Simulation summary

At the rev-vdW-DF2//r2SCAN+rVV10 level, the reaction Si-H* + Si2Cl6 → Si-Cl* + SiH(SiCl3)Cl2 (ligand's swap with surface hydrogen; SiCl3 = trichlorosilyl) on Si(100)-(2×1):H (one H per dimer atom) (in-plane supercell area of 1.18 nm²) (remark: not checked against measurements) shows an initial-state adsorption energy ΔE_ads (negative if energetically favourable) of -0.52 eV, a reaction energy with reactants and products at infinite separation of -0.01 eV, an energy change on going from infinitely separated reactants to surface-bound products, before any desorb of -0.44 eV and a volatile by-product desorption energy of 0.42 eV. According to ωB97M-V//r2SCAN+rVV10 with a CCSD(T) cluster correction, the etch step (*NH)3SiF + HCl(g) → (*NH)2SiClF + *NH2 (HCl breaking the Si-N back bond; NH in place of three of the site's O neighbours) on α-cristobalite SiO2(101) with 4.9 single silanols per nm² (1.63 nm² cell) (remark: not checked against measurements) has an initial-state adsorption energy E_ads (negative values indicate binding) of -0.44 eV and a reaction energy with the separated reactants as the zero of energy of 0.26 eV.